DFT results

r²SCAN gives ruthenium monosilicide (Pm-3m, #221) (under [221] uniaxial tensile stress) (remark: past the first instability in r2SCAN) a smallest ruthenium–silicon separation at maximum stress between atoms that were neighbours at zero strain of 2.45 Å, a length of the longest original Ru–Si bond at the stress maximum of 3.11 Å, a min. Ru-Ru distance at max. stress (neighbors defined at zero strain) of 2.99 Å, a maximum Ru-Ru distance at maximum stress among pairs that are neighbors at zero strain of 3.09 Å, a min. Si-Si distance at max. stress (neighbors defined at zero strain) of 2.99 Å and a maximum Si-Si distance at maximum stress among pairs that are neighbors at zero strain of 3.09 Å.
PBEsol on rescaled r2SCAN geometries gives the F–vacancy complex in hafnium metal (P6$_{3}$/mmc, #194) (relative to the vacancy-free host, F adjacent to 3 Hf, HF as F source and H$_{2}$ as by-product) (remark: not checked against measurements) a dissolution energy neglecting zero-point vibrations of 1.01 eV and a ΔE$_{sol}$ (with r2SCAN ZPE correction) of 0.94 eV.
r2SCAN ΔSCF predicts that the Zr$_{Al}$–Ca$_{Al}$ center in corundum (aluminum(III) oxide) (charge 0, atom: Zr with 6 O at 2.02 to 2.08 Å, part of the defect) (remark: such values missed their lab check, which had only other elements) has a Zr 3d binding energy minus that of zirconium substituting for aluminum in charge state +1 of -0.68 eV, an initial-state contribution to the Zr 3d core-level shift relative to substitutional Zr on the Al site in charge state +1 of -0.70 eV and a final-state component of the Zr 3d CLS (vs. Zr_Al with q = +1) of 0.02 eV.
HSE06-D3(BJ)//r2SCAN+rVV10 with a ωB97M-V cluster correction predicts that the etch step (*Ge)2(*GeH)Ge(SH) + HF(g) → (*Ge)2(*GeH)GeF + H2S(g) (HF replacing SH) on (100) face of germanium in the 2×1 reconstruction, with each dimer passivated by one SH and one H and SH confined to one side of the row (reacting Ge with initial Ge–S 2.27 Å and Ge–Ge 2.45, 2.46, 2.51 Å, 2.27 Å bond cleaved, 1.28 nm² supercell) (remark: not checked against measurements) has a binding energy of the reactant to the surface (negative if bound) of -0.41 eV, an overall reaction energy (isolated reactants to isolated products) of 0.19 eV, a ΔE$_{rxn}$ from isolated reactants to adsorbed products (before desorption) of -0.12 eV and an E$_{des}$ of the gaseous product of 0.30 eV.
PBEsol + Kubo-Greenwood predicts that vacancies created by randomly removing Zr atoms in dizirconium silicide (I4/mcm, #140) (defect concentration 9% on the Zr sublattice, 6.2 per 100 sites overall, FM starting configuration, frozen lattice, orientationally averaged) (remark: from only one cell; not fully relaxed; relaxed without spin) has a spin-up residual resistivity (spin parallel to the initial moments) of 270 μΩ-cm and a residual resistivity ρ_↓ of the spin channel antiparallel to the initial magnetic moments of 270 μΩ-cm.
RPBE//r2SCAN+rVV10 gives the etch reaction InF3(s) + 2 CH3SH(g) → InF(SCH3)2(g) + 2 HF(g) of InF$_{3}$ bulk phase (R-3c) (remark: only r2SCAN+rVV10 has a lab check's verdict) an energy of the overall reaction per atom removed of 1.24 eV.
r²SCAN predicts that a Zn atom (bonded to 5 O at 1.94 to 2.49 Å) in amorphous In-Zn oxide (In:Zn = 1:5) (defect-free, quenched sample 3) (remark: such values missed their lab check; a learned potential made the glass) has a C_Q(⁶⁷Zn) of -21.4 MHz and an electric field gradient asymmetry parameter of 0.58.
optB88-vdW on rev-vdW-DF2 geometries gives an ordered monolayer of the carboxylic acid C19H38O2 (R-COOH → RCOO* + ½ H2, R = octadecyl) on bare Al(111) (4.84 molecules per nm², 1 per cell) (remark: not checked against measurements; a thicker slab binds a little more weakly) a monolayer formation energy per molecule from the uncoated substrate and the vapor (negative values favorable) of -3.94 eV.